When an adlayer of SiH on Ir(111) (1.03 nm² cell) is calculated with RPBE//rev-vdW-DF2, the E_form per adsorbate (mean, 12.6 nm⁻², reference states SiH4(g), H2(g)) is -0.88 eV and the E_form per adsorbate (mean, 15.5 nm⁻², reference states SiH4(g), H2(g)) is -0.37 eV.

We ran rev-vdW-DF2 on an adlayer of RuCp on Al-terminated RuAl(100) (surface cell area 1.61 nm²) (remark: not checked against measurements; the program warned about an electronic state) and found that its average formation energy per adsorbate at a coverage of 4.3 nm⁻², relative to bulk Ru and gas-phase CH4 and H2 is 5.39 eV.

When an adlayer of MoCp on Si-terminated tetragonal MoSi2(112) (surface cell area 1.65 nm²) is calculated with RPBE//rev-vdW-DF2 (remark: not checked against measurements; a forced packing, past saturation), the average formation energy per adsorbate at a coverage of 4.2 nm⁻², relative to bulk Mo and gas-phase CH4 and H2 is 6.02 eV and the average formation energy per adsorbate at a coverage of 4.8 nm⁻², relative to bulk Mo and gas-phase CH4 and H2 is 6.71 eV.

When Ti/C49-TiSi2(021) (atomic adlayer, Si-terminated substrate, a < c < b) (surface cell area 1.36 nm²) is calculated with r2SCAN+rVV10//rev-vdW-DF2 (remark: not checked against measurements; lies above a mixture of thinner and denser layers in rev-vdW-DF2; the program warned about an electronic state), the adsorbate formation energy averaged over the layer, 14.7 nm⁻², taking Ti(s) as the zero of energy for Ti is -0.11 eV.

We ran RPBE//rev-vdW-DF2 on atomic Cl adlayer on Si-terminated NbSi2(10-12) (surface cell area 1.53 nm²) (remark: not checked against measurements; the surface itself rearranges; at best metastable in rev-vdW-DF2; may be far too high, as forms that rebuild the surface were set aside) and found that its E_f per adsorbate at 13.0 nm⁻² (average, referenced to Cl2(g)) is -0.85 eV.

When an adlayer of Al(CH3) on the Al termination of Al3Ta(110) (surface cell area 1.4 nm²) is calculated with RPBE//rev-vdW-DF2 (remark: not checked against measurements; lies above a mixture of thinner and denser layers in rev-vdW-DF2), the average formation energy per adsorbate at a coverage of 2.9 nm⁻², relative to bulk Al and gas-phase CH4 and H2 is 0.58 eV and the average formation energy per adsorbate at a coverage of 4.3 nm⁻², relative to bulk Al and gas-phase CH4 and H2 is 0.51 eV.

We ran rev-vdW-DF2 on an adlayer of Cp on Si-terminated HfSi(210) (axes b < c < a) (surface cell area 2.14 nm²) (remark: not checked against measurements) and found that its E_form per adsorbate (mean, 0.5 nm⁻², reference states CH4(g), H2(g)) is 4.40 eV, its E_form per adsorbate (mean, 0.9 nm⁻², reference states CH4(g), H2(g)) is 4.40 eV, its E_form per adsorbate (mean, 1.4 nm⁻², reference states CH4(g), H2(g)) is 4.41 eV, its E_form per adsorbate (mean, 1.9 nm⁻², reference states CH4(g), H2(g)) is 4.42 eV, its E_form per adsorbate (mean, 2.3 nm⁻², reference states CH4(g), H2(g)) is 4.50 eV and its E_form per adsorbate (mean, 2.8 nm⁻², reference states CH4(g), H2(g)) is 4.56 eV.

We ran r2SCAN+rVV10//rev-vdW-DF2 on an atomic Ti adlayer on Si-terminated TiSi(210) (b < c < a) (surface cell area 0.97 nm²) (remark: not checked against measurements; lies above a mixture of thinner and denser layers in rev-vdW-DF2; the program warned about an electronic state) and found that its adsorbate formation energy averaged over the layer, 6.2 nm⁻², taking Ti(s) as the zero of energy for Ti is 0.65 eV, its adsorbate formation energy averaged over the layer, 8.2 nm⁻², taking Ti(s) as the zero of energy for Ti is 0.51 eV and its adsorbate formation energy averaged over the layer, 10.3 nm⁻², taking Ti(s) as the zero of energy for Ti is 0.41 eV.

We ran RPBE//rev-vdW-DF2 on an adlayer of atomic Cl on Al/Co-terminated CoAl(110) (0.91 nm² cell) (remark: not checked against measurements; the surface itself rearranges; at best metastable in rev-vdW-DF2; lies above a mixture of thinner and denser layers in rev-vdW-DF2) and found that its E_f per adsorbate at 12.1 nm⁻² (average, referenced to Cl2(g)) is -1.04 eV.

We ran optB88-vdW//rev-vdW-DF2 on I adlayer on γ-TiAl (110), Al termination (surface cell area 1.37 nm²) (remark: not checked against measurements; may be far too high, as forms that rebuild the surface were set aside) and found that its E_f per adsorbate at 8.8 nm⁻² (average, referenced to I2(g)) is -1.22 eV.

When a layer of adsorbed CH3C on Ni/Si-terminated NiSi(010) (lattice parameters b < a < c) (surface cell area 1.16 nm²) is calculated with optB88-vdW//rev-vdW-DF2 (remark: not checked against measurements; the surface itself rearranges), the E_form per adsorbate (mean, 5.2 nm⁻², reference states CH4(g), H2(g)) is 1.68 eV, the E_form per adsorbate (mean, 6.9 nm⁻², reference states CH4(g), H2(g)) is 1.85 eV, the E_form per adsorbate (mean, 7.8 nm⁻², reference states CH4(g), H2(g)) is 1.95 eV, the E_form per adsorbate (mean, 8.7 nm⁻², reference states CH4(g), H2(g)) is 2.06 eV and the E_form per adsorbate (mean, 11.3 nm⁻², reference states CH4(g), H2(g)) is 2.63 eV.

When (CH3)3CN/Mo(111) (surface cell area 1.2 nm²) is calculated with r2SCAN+rVV10//rev-vdW-DF2 (remark: not checked against measurements; a forced packing, past saturation), the ΔEf per adsorbate at θ = 5.0 nm⁻² (ref. CH4(g), NH3(g), H2(g)) is 3.01 eV.

When an adlayer of atomic B on W(110) (1.14 nm² cell) is calculated with rev-vdW-DF2 (remark: lies above a mixture of thinner and denser layers in rev-vdW-DF2), the E_form per adsorbate (mean, 2.6 nm⁻², reference states BH3(g), H2(g)) is -1.45 eV, the E_form per adsorbate (mean, 10.5 nm⁻², reference states BH3(g), H2(g)) is -1.50 eV, the E_form per adsorbate (mean, 14.1 nm⁻², reference states BH3(g), H2(g)) is -1.46 eV and the E_form per adsorbate (mean, 22.0 nm⁻², reference states BH3(g), H2(g)) is -1.42 eV.

When Ni(111) with an adlayer of H atoms (surface cell area 0.85 nm²) is calculated with r2SCAN+rVV10//rev-vdW-DF2 (remark: not checked against measurements), the E_f per adsorbate at 16.5 nm⁻² (average, referenced to H2(g)) is -0.63 eV, the E_f per adsorbate at 18.9 nm⁻² (average, referenced to H2(g)) is -0.63 eV and the E_f per adsorbate at 23.6 nm⁻² (average, referenced to H2(g)) is -0.48 eV.

We ran RPBE//rev-vdW-DF2 on an adlayer of Cp on Si-terminated tetragonal WSi2(112) (surface cell area 1.24 nm²) (remark: not checked against measurements) and found that its E_form per adsorbate (mean, 0.8 nm⁻², reference states CH4(g), H2(g)) is 6.22 eV, its E_form per adsorbate (mean, 1.6 nm⁻², reference states CH4(g), H2(g)) is 6.30 eV, its E_form per adsorbate (mean, 2.4 nm⁻², reference states CH4(g), H2(g)) is 6.35 eV, its E_form per adsorbate (mean, 3.2 nm⁻², reference states CH4(g), H2(g)) is 6.43 eV, its E_form per adsorbate (mean, 4.0 nm⁻², reference states CH4(g), H2(g)) is 6.61 eV and its E_form per adsorbate (mean, 4.8 nm⁻², reference states CH4(g), H2(g)) is 6.90 eV.

We ran r2SCAN+rVV10//rev-vdW-DF2 on a CH adlayer on the Si-terminated PtSi(011) surface (axes b < a < c) (surface cell area 1.58 nm²) (remark: not checked against measurements; the surface itself rearranges; lies above a mixture of thinner and denser layers in rev-vdW-DF2; may be too high, as it was run without spin) and found that its E_form per adsorbate (mean, 2.5 nm⁻², reference states CH4(g), H2(g)) is 1.95 eV and its E_form per adsorbate (mean, 5.1 nm⁻², reference states CH4(g), H2(g)) is 1.93 eV.

We ran optB88-vdW//rev-vdW-DF2 on an adlayer of NH on Si-terminated ZrSi2(021) (axes c < a < b) (0.92 nm² cell) (remark: not checked against measurements) and found that its E_form per adsorbate (mean, 1.1 nm⁻², reference states NH3(g), H2(g)) is -1.09 eV, its E_form per adsorbate (mean, 4.4 nm⁻², reference states NH3(g), H2(g)) is -0.89 eV and its E_form per adsorbate (mean, 6.6 nm⁻², reference states NH3(g), H2(g)) is -0.79 eV.

We ran rev-vdW-DF2 on SiCl/Pt(111) (surface cell area 1.29 nm²) (remark: the surface itself rearranges) and found that its ΔEf per adsorbate at θ = 4.7 nm⁻² (ref. SiH4(g), HCl(g), H2(g)) is -3.13 eV and its ΔEf per adsorbate at θ = 7.8 nm⁻² (ref. SiH4(g), HCl(g), H2(g)) is -2.82 eV.

When atomic H adlayer on Si-terminated Mo3Si(110) (surface cell area 1.35 nm²) is calculated with rev-vdW-DF2 (remark: not checked against measurements; lies above a mixture of thinner and denser layers in rev-vdW-DF2), the E_f per adsorbate at 3.0 nm⁻² (average, referenced to H2(g)) is -0.08 eV, the E_f per adsorbate at 5.9 nm⁻² (average, referenced to H2(g)) is -0.11 eV, the E_f per adsorbate at 8.9 nm⁻² (average, referenced to H2(g)) is -0.11 eV and the E_f per adsorbate at 11.8 nm⁻² (average, referenced to H2(g)) is -0.12 eV.

We ran optB88-vdW//rev-vdW-DF2 on CH3C on Ti5Si3(0001) with mixed Si/Ti termination (surface cell area 1.44 nm²) (remark: not checked against measurements; at best metastable in rev-vdW-DF2; a forced packing, past saturation; its magnetic state may differ from rev-vdW-DF2's; the program warned about an electronic state) and found that its E_form per adsorbate (mean, 9.7 nm⁻², reference states CH4(g), H2(g)) is 1.99 eV.

When an adlayer of SiH on the Si termination of NiSi2(111) (surface cell area 1.15 nm²) is calculated with RPBE//rev-vdW-DF2 (remark: not checked against measurements; the surface itself rearranges; at best metastable in rev-vdW-DF2), the E_form per adsorbate (mean, 12.2 nm⁻², reference states SiH4(g), H2(g)) is 0.39 eV.

When NH2 on CoSi(100) with mixed Co/Si termination (surface cell area 1.17 nm²) is calculated with RPBE//rev-vdW-DF2 (remark: not checked against measurements; the surface itself rearranges; at best metastable in rev-vdW-DF2; a forced packing, past saturation), the E_form per adsorbate (mean, 16.2 nm⁻², reference states NH3(g), H2(g)) is 1.03 eV.

When CHC on Al3Sc(111) with mixed Al/Sc termination (surface cell area 1.16 nm²) is calculated with RPBE//rev-vdW-DF2 (remark: not checked against measurements; lies above a mixture of thinner and denser layers in rev-vdW-DF2), the E_form per adsorbate (mean, 3.4 nm⁻², reference states CH4(g), H2(g)) is 3.89 eV.

When surface-bound OH on the Al-terminated (001) plane of theta-phase CuAl2 (surface cell area 1.46 nm²) is calculated with r2SCAN+rVV10//rev-vdW-DF2 (remark: not checked against measurements), the E_form per adsorbate (mean, 0.7 nm⁻², reference states H2O(g), H2(g)) is -1.74 eV.

When an adlayer of Me-amd on Si-terminated MnP-type RhSi(011) (axes b < a < c) (1.58 nm² cell, Me-amd: N,N'-dimethylacetamidinate) is calculated with optB88-vdW//rev-vdW-DF2 (remark: not checked against measurements; a forced packing, past saturation), the ΔEf per adsorbate at θ = 5.1 nm⁻² (ref. CH4(g), NH3(g), H2(g)) is 3.85 eV.

We ran optB88-vdW//rev-vdW-DF2 on NH2 on CoSi2(110) with mixed Co/Si termination (surface cell area 1.21 nm²) (remark: not checked against measurements; the surface itself rearranges; at best metastable in rev-vdW-DF2; a forced packing, past saturation) and found that its E_form per adsorbate (mean, 14.8 nm⁻², reference states NH3(g), H2(g)) is -0.01 eV.

We ran rev-vdW-DF2 on atomic Mo adlayer on Si-terminated Mo5Si3(110) (surface cell area 1.01 nm²) (remark: not checked against measurements; lies above a mixture of thinner and denser layers in rev-vdW-DF2) and found that its adsorbate formation energy averaged over the layer, 4.0 nm⁻², taking Mo(s) as the zero of energy for Mo is 1.08 eV, its adsorbate formation energy averaged over the layer, 6.0 nm⁻², taking Mo(s) as the zero of energy for Mo is 0.92 eV, its adsorbate formation energy averaged over the layer, 8.0 nm⁻², taking Mo(s) as the zero of energy for Mo is 0.86 eV, its adsorbate formation energy averaged over the layer, 9.9 nm⁻², taking Mo(s) as the zero of energy for Mo is 0.78 eV and its adsorbate formation energy averaged over the layer, 11.9 nm⁻², taking Mo(s) as the zero of energy for Mo is 0.65 eV.

When an adlayer of HCOO on Ru(0001) (1.02 nm² cell) is calculated with r2SCAN+rVV10//rev-vdW-DF2, the ΔEf per adsorbate at θ = 1.0 nm⁻² (ref. H2O(g), CH4(g), H2(g)) is 0.73 eV, the ΔEf per adsorbate at θ = 4.9 nm⁻² (ref. H2O(g), CH4(g), H2(g)) is 0.57 eV, the ΔEf per adsorbate at θ = 5.9 nm⁻² (ref. H2O(g), CH4(g), H2(g)) is 0.55 eV, the ΔEf per adsorbate at θ = 6.9 nm⁻² (ref. H2O(g), CH4(g), H2(g)) is 0.54 eV, the ΔEf per adsorbate at θ = 7.9 nm⁻² (ref. H2O(g), CH4(g), H2(g)) is 0.53 eV and the ΔEf per adsorbate at θ = 8.8 nm⁻² (ref. H2O(g), CH4(g), H2(g)) is 0.94 eV.

When an adlayer of NH on Al-terminated Al3Ti(110) (1.4 nm² cell) is calculated with RPBE//rev-vdW-DF2 (remark: not checked against measurements), the E_form per adsorbate (mean, 0.7 nm⁻², reference states NH3(g), H2(g)) is -0.58 eV, the E_form per adsorbate (mean, 2.1 nm⁻², reference states NH3(g), H2(g)) is -0.62 eV, the E_form per adsorbate (mean, 4.3 nm⁻², reference states NH3(g), H2(g)) is -0.51 eV and the E_form per adsorbate (mean, 12.9 nm⁻², reference states NH3(g), H2(g)) is -0.30 eV.

When atomic H adlayer on Al/Ni-terminated NiAl(110) (surface cell area 0.94 nm²) is calculated with optB88-vdW//rev-vdW-DF2 (remark: not checked against measurements), the E_f per adsorbate at 14.9 nm⁻² (average, referenced to H2(g)) is -0.11 eV and the E_f per adsorbate at 17.0 nm⁻² (average, referenced to H2(g)) is -0.09 eV.

When EtCp/Rh(111) (surface cell area 1.01 nm²) is calculated with r2SCAN+rVV10//rev-vdW-DF2 (remark: not checked against measurements; the slab's lower magnetic state isn't used), the E_form per adsorbate (mean, 1.0 nm⁻², reference states CH4(g), H2(g)) is 5.10 eV, the E_form per adsorbate (mean, 2.0 nm⁻², reference states CH4(g), H2(g)) is 5.29 eV and the E_form per adsorbate (mean, 3.0 nm⁻², reference states CH4(g), H2(g)) is 5.58 eV.

When an adlayer of atomic Ru on Ru/Si-terminated CsCl-type RuSi(110) (surface cell area 0.97 nm²) is calculated with RPBE//rev-vdW-DF2 (remark: not checked against measurements; the program warned about an electronic state), the adsorbate formation energy averaged over the layer, 16.5 nm⁻², taking Ru(s) as the zero of energy for Ru is 0.64 eV.